DFT results

Formula & Symmetry & System & Functional & Remark & Result \\
\hline
reaction Ir(C2H4)2(acac)(g) → Ir(s) + 2 C2H4(g) + 3/2 C2H2(g) + 2 CO(g) + 2 H2(g) & - & acac: acetylacetonate & r²SCAN+rVV10//rev-vdW-DF2 & this method missed its lab check, putting depositions too far uphill & electronic energy of reaction 7.11 eV; ΔG at 200 °C with each gas at 1 bar 1.66 eV; ΔG at 300 °C with each gas at 1 bar 0.69 eV; ΔG at 400 °C with each gas at 1 bar -0.28 eV \\
amorphous Si$_3$N$_4$ film surface with NH$_2$ and NH site densities of 4.3 and 4.3 nm⁻², respectively & - & reaction N-H* + Ru(chd)(CO)3 → N-Ru(CO)3(chd·H)* (Ru(chd)(CO)3 = tricarbonyl(1,3-cyclohexadiene)ruthenium), supercell area of 1.16 nm² & rev-vdW-DF2//r²SCAN+rVV10 & r2SCAN+rVV10 missed its lab check on barriers; a lower path may exist; its edge-sharing tetrahedra may be unusually reactive; one patch of a glass that a learned potential made; the slab has a lower form & activation barrier relative to the adsorbed state 2.28 eV; E$_{TS}$ − E(separated reactants) 1.59 eV \\
bare Si(100), with buckled dimers (p(2×2)) & - & C atom (in CH3; bonded to 3 H, and to Si of the surface) of reacted AlMe3 (split into C2H6Al (on Si) and CH3 (on Si)), coverage 0.85 per nm² & HSE06 ΔSCF on r²SCAN+rVV10 geometries & not checked against measurements; other products may be lower & C 1s photoelectron binding-energy shift ΔE$_b$, taking C bonded to 3 H and Al in gaseous (CH3)3Al as zero -0.57 eV \\
Si-N bond-breaking reaction in wet etching of silicon nitride by aqueous HF plus H$_3$O⁺ (cluster model Si(NH$_2$)(OH)$_2$-NHSiH$_3$) & - & 3 extra explicit H2O, [preassociated etchant] = 1 M, associative mechanism & PBE0-D3(BJ)/SMD//B3LYP-D4 & this method missed its lab check; the change with temperature is unreliable; probably overstates the barrier, as another protonated group would leave first; rough, as its top isn't a saddle; ωB97M-V's Si-N barriers are far below those from measured etch rates & common logarithm of the transition-state theory (TST) rate per bond per second with 1 molar pre-associated etchant at 80 °C 10.0 \\
decomposition of chemisorbed or physisorbed CHOH to surface-bound COH and H on Co/Si-terminated CoSi$_2$(110) & - & - & RPBE//rev-vdW-DF2 & not checked against measurements & ΔE of reaction with adsorbates at infinite separation 0.47 eV \\
gaseous GaMe2(NiPr2)⁺ & - & doublet, cation of: (diisopropylamido)dimethylgallium & ωB97X-D3(BJ) & - & ZPVE 7.285 eV \\
a-InGaO (In:Ga = 1:1) & - & O atom (bonded to 1 In and 2 Ga; 2.99 Å from the defect) at an O vacancy holding one H (charge -1; as H on metal; the missing O was bonded to 1 In and 2 Ga; nearest metals Ga at 1.9 Å, Ga at 2.1 Å, In at 2.2 Å, In at 3.5 Å and Ga at 3.7 Å) & LAK on r²SCAN geometries & such values missed their lab check; a learned potential made the glass; metals trap two of the electrons, and in HSE06 such forms are almost never as stable as charge +1 & ¹⁷O quadrupolar coupling constant C_Q 4.48 MHz \\
gas-phase reaction W(nPr)F5 → WF5 + nPr & - & - & a collision-limit estimate on CCSD(T)//PBE0-D3(BJ) & not checked against measurements & log10 of the upper limit to the high-pressure-limit rate constant (s⁻¹) at 200 °C -1.0; log10 of the upper limit to the high-pressure-limit rate constant (s⁻¹) at 300 °C 2.8; log10 of the upper limit to the high-pressure-limit rate constant (s⁻¹) at 400 °C 5.4 \\
bare Mo(110) & - & surface Mo atom (bonded to H and 10 Mo, and to C and Pt of the adsorbate; 0.1 Å above the adsorbate-free surface's top heavy atom) beside intact adsorbed Pt(MeCp)Me3, coverage 0.89 per nm² & r²SCAN ΔSCF on r²SCAN+rVV10 geometries & its lab check passed, but had no case like this; partly dissociated, with a bond stretched by over 18% & Mo 3d5/2 core-electron binding energy (CEBE) from E$_F$ on a scale anchored to one measured line 227.93 eV; ΔE$_B$(Mo 3d5/2) relative to the substrate line 0.03 eV; initial-state Mo 3d5/2 chemical shift referenced to the substrate signal 0.16 eV; relaxation contribution to the Mo 3d5/2 chemical shift with respect to the substrate peak -0.13 eV \\
TiO$_2$ (rutile) & - & (001) film clamped to the lattice of IrO2, space group P42/mnm, the ideal rutile cell's axes a ≤ b, single domain at 0 K and fixed strain & DFT-PBEsol & the same calculation in r2SCAN+rVV10 missed its lab check; undoped rutile TiO2 comes out much too soft & out-of-plane ε$_r$ between E = −1 and +1 MV/cm 298; out-of-plane polarization change ΔP$_⊥$ under an applied field of 1 MV/cm 26.27 μC/cm2; electrostatic energy density stored at 1 MV/cm along the film normal 11.44 J/cm³ \\
extra O atom at an interstitial site near the amorphous Al$_2$O$_3$/amorphous InGaZnO$_4$ interface & - & 2.3 Å into the amorphous Al2O3 from interface 1, bonded to 1 Al + 1 In + 1 O at charge +1, bonded to 2 Al + 1 In at charge -2 & HISS & one site in one model; shallow levels aren't counted; includes a wider rearrangement of the stack & equilibrium charge state for E$_F$ = E$_{VBM}$ of a-InGaZnO$_4$ 1 e; q at E$_F$ = E$_{CBM}$ of amorphous InGaZnO$_4$ -2 e \\
HCl(ads) + O(ads) → OH(ads) + Cl(ads) on Al/Rh-terminated RhAl(110) & - & - & harmonic transition-state theory on r²SCAN+rVV10//rev-vdW-DF2 & the same calculation in rev-vdW-DF2 missed its lab check on barriers; no saddle, as the path falls straight to the products & log₁₀(k$_1$/s⁻¹), forward step, per site with θ = 1 for each adsorbed reactant, T = 200 °C 12.9; log₁₀(k$_1$/s⁻¹), forward step, per site with θ = 1 for each adsorbed reactant, T = 300 °C 12.6; log₁₀(k$_1$/s⁻¹), forward step, per site with θ = 1 for each adsorbed reactant, T = 400 °C 12.5; lg(k$_{rev}$/s⁻¹) at 300 °C, site-normalised, unit coverages 3.2 \\
monoclinic HfO2 & P21/c & Cr on Hf's site, charge -1, spin 3/2, about C1 symmetry, nucleus: Hf with 7 O at 2.04 to 2.27 Å, 3.29 Å from the atom with the most spin & DD-PBE0 on HSE06 geometries & hardly checked against measurements for such a metal; the isotropic part lacks core polarization & isotropic component of the ¹⁷⁷Hf hyperfine tensor 4.00 MHz; dipolar ¹⁷⁷Hf hyperfine coupling constant T (A∥ = a$_{iso}$ + 2T) 0.22 MHz \\
amorphous InGaZnO$_4$ generated with a cooling rate of 270 K/ps & - & Zn atom (bonded to 4 O; 2.67 Å from the defect) at interstitial H (charge +1; as a hydroxyl; nearest metals In at 2.5 Å, Zn at 2.5 Å, Zn at 2.7 Å, Zn at 2.7 Å and In at 2.7 Å) & LAK on r²SCAN geometries & such values missed their lab check; a learned potential made the glass & C_Q (e²qQ/h) of ⁶⁷Zn 26.2 MHz \\
bare α-Al2O3(0001) & - & surface Al atom (bonded to 3 O, and to N of the adsorbate; 0.3 Å above the adsorbate-free surface's top heavy atom) beside intact adsorbed NMe3, coverage 0.73 per nm² & HSE06 ΔSCF on r²SCAN+rVV10 geometries & - & ΔE$_B$(Al 2p3/2) relative to the substrate line -0.52 eV \\
amorphous In-Ga-Zn oxide (In:Ga:Zn = 4:1:1) & - & random atom, defect-free & r²SCAN ΔSCF & not checked against measurements; a learned potential made the glass & average O 1s binding energy shift of the 3 O atoms coordinated by 3 In, with respect to the O average in the defect-free film -0.28 eV; mean O 1s binding-energy shift of the 8 sites coordinated by 3 In and 1 Zn, referenced to the mean for O in the defect-free film -0.07 eV; average O 1s binding energy shift of the 3 O atoms coordinated by 4 In, with respect to the O average in the defect-free film -0.20 eV; Zn 2p ⟨ΔE$_b$⟩ over 8 sites (zero at the mean Zn binding energy of the film without defects) -0.03 eV; Zn 2p core-level shift (CLS) from the mean Zn 2p BE of the defect-free film, minimum across 8 sites -0.34 eV; Zn 2p core-level shift (CLS) from the mean Zn 2p BE of the defect-free film, maximum across 8 sites 0.29 eV \\
Ta(NH)F$_2$ adsorbed on the N-terminated (10$\bar{1}$1) surface of ε-TaN & - & - & rev-vdW-DF2 & - & N–H bond length in the adsorbate 1.03 Å \\
free pair of neutral niobium and iridium atoms & - & most stable electronic state found, E = 0 for the dissociated atoms & scalar-relativistic LDA & not checked against measurements & V(r = 0.8 Å) 645.4 eV; V(r = 0.9 Å) 380.5 eV; V(r = 1 Å) 225.8 eV \\
Si0.5Ge0.5(100)-(2×1), with one H on each dimer atom & - & band of the bend of SiH bonded to two Ge and Si (mixed with the bend of SiH bonded to three Ge; 5 modes per cell), 1.2 nm² cell & rev-vdW-DF2 & not checked against measurements; one random arrangement of the alloy & infrared intensity per cell for polarization perpendicular to the surface 0.7 km/mol \\
B-doped wurtzite GaN with B on 4.17% of cation sites & - & (0001) thin film under +2% biaxial strain, one quasirandom Ga$_{46}$B$_2$N$_{48}$ supercell & r²SCAN+rVV10 & - & volume per cation site 22.74 Å3; c-to-a ratio 1.582; u$_{avg}$ (wurtzite internal parameter) 0.3811; mean in-plane stress (tensile positive) 8.5 GPa \\
gas-phase ligand-exchange reaction Al(C$_2$H$_5$)$_3$ + AlH$_3$ → AlH(C$_2$H$_5$)$_2$ + AlH$_2$(C$_2$H$_5$) & - & - & PBE0-D3(BJ)//ωB97X-D3(BJ) & not checked against measurements & relative enthalpy ΔH of the singlet TS in step 2 of 2 at 298 K (separated reactants as zero) -73.7 kJ/mol \\
wurtzite GaN & P63mc & Fe migration by the vacancy mechanism, path: the lowest for long-range travel within one plane, on Ga's site, paired with a vacancy of Ga, charge -3 & DFT-HSE06 & a rival form or path lies close; not checked against measurements & volume of migration, defined as +∂E$_m$/∂p -3.0 Å3 \\
amorphous InGaZnO_x (In/Ga/Zn molar ratio 1/1/2) & - & In atom (with a share of the trapped electrons; neighbours O at 2.08, 2.31, 2.38 and 2.38 Å; nearest metal Zn at 2.53 Å; 2.63 Å from the defect) at an O vacancy (charge 0; the missing O was bonded to 2 In and 2 Zn; nearest metals Zn at 1.7 Å, In at 2.2 Å, In at 2.6 Å, Zn at 3.0 Å and Ga at 3.1 Å) & r²SCAN ΔSCF & not checked against measurements; a learned potential made the glass & ΔE$_B$(In 3d) with respect to the pristine-film In average -0.40 eV \\
bare Ru(0001) & - & reaction HfCp(NMe2)3 → C11H22HfN3* + H* (by C-H scission; HfCp(NMe2)3 = (cyclopentadienyl)tris(dimethylamido)hafnium) at a full inhibitor layer of benzaldehyde (bound by benzaldehyde → C7H5O* + ½ H2; 2.5 per nm²), less one molecule per cell,, 1.57 nm² cell & r²SCAN+rVV10 & an unconfirmed saddle & Bader charge of the reacting Ru atom at the transition state 0.04 e; Bader charge of the reacting C atom at the transition state 0.52 e; Bader charge of the reacting H atom at the transition state -0.22 e \\
the reaction SiBr2Cl2* → SiBr2Cl* + Cl* on Si-terminated Mo5Si3(110) & - & - & optB88-vdW//rev-vdW-DF2 & the same calculation in rev-vdW-DF2 missed its lab check & energy barrier for the surface reaction from the adsorbed initial state 0.51 eV; E$_a$,app (from the gas-phase reactant) -0.08 eV \\
3C-SiC & F$\bar{4}$3m & zinc dopant on a silicon site, charge q = 0, 2S = 2 & HSE06 (partly with r²SCAN force constants) + T-matrix and Boltzmann transport & the same calculation in r2SCAN missed its lab check; leaves out scattering by the defect's spin or reorientation; may not be converged in the phonon mesh; rough, as its spin state depends on the k-points & concentration of defects at which the phonon thermal conductivity at 300 K falls by 10% 1.6e+18 per cm³; concentration of defects at which the phonon thermal conductivity at 300 K falls by 50% 4e+19 per cm³ \\
C at the Σ13 (320)[001] symmetric tilt grain boundary in fcc Cu & - & 1 solute atom per 0.69 nm² & DFT-r2SCAN & only its sign was checked against measurements & solute-induced change in the work of separation per solute atom in the Rice-Wang model, solute staying where cleavage leaves it (negative = embrittling) -0.01 eV; ΔW$_{sep}$ (solute at its as-cleaved surface site) 0.00 J m⁻² \\
Ni at the fcc Rh Σ5 (210)[001] symmetric tilt GB & - & 1 solute atom per 0.81 nm² & DFT-r2SCAN & this method missed its lab check & solute segregation energy to the lowest-energy site from a substitutional site in bulk Rh (negative if bound) -0.19 eV \\
H-terminated Si(001)-(2×1) with one P atom in the nearest equivalent surface site not bonded to the reaction site & - & reaction H* + H* → H2(g) (recombinative desorption) at the two atoms of one dimer (Si-H and Si-H), hydrogen-free phosphorus atom, 2.36 nm² lateral cell & transition-state theory on r²SCAN+rVV10 & this method missed its lab check on barriers & log k (base 10, s⁻¹), 400 °C -6.2; log k (base 10, s⁻¹), 600 °C -1.7; log k (base 10, s⁻¹), 800 °C 1.2; log k (base 10, s⁻¹), 1000 °C 3.1 \\
Cl substituting for Si at the coincidence interface of tetragonal MoSi2(110) with Ti(0001) & - & substituting on the most compressed Si site, one solute atom per 0.71 nm², matched at 4:9 surface cells, rotated by 0.1°, Ti strained by 2.8% and 2.5% & DFT-r2SCAN & not checked against measurements; an idealized interface, with no sites tried inside the Ti; a lower structure may exist; a lower, rearranged form isn't counted & segregation energy from substitutional solution in the MoSi$_2$ bulk (negative when the solute is bound) -1.98 eV \\
the gas-phase dissociation NbO(OH)⁺ → Nb(OH)⁺ + O & - & - & ωB97M-V//ωB97X-D3(BJ) & not checked against measurements & 0 K dissociation energy 6.55 eV \\
the reaction CHNH* → CNH* + H* on Si-terminated NbSi2(10-12) & - & - & optB88-vdW//rev-vdW-DF2 & not checked against measurements & ΔE of reaction with adsorbates at infinite separation -0.13 eV \\